HSE06 on r2SCAN geometries gives a Ga atom (bonded to 4 O; 2.88 Å from the defect) at interstitial H (charge +1; as a hydroxyl; nearest metals Zn at 2.4 Å, Zn at 2.5 Å, Zn at 2.7 Å, Ga at 2.9 Å and In at 2.9 Å) in amorphous In-Ga-Zn oxide (In:Ga:Zn = 1:3:6) (remark: such values missed their lab check; a learned potential made the glass; the sign means little, as η is near 1) a ⁷¹Ga QCC (C_Q) of -17.5 MHz.
CCSD(T)//ωB97X-D3(BJ) predicts that the gas-phase dissociative ionization e⁻ + Si(iPr)Cl3 → SiCl3⁺ + iPr + 2 e⁻ (remark: not checked against measurements) has a 0 K thermochemical threshold energy of 11.63 eV.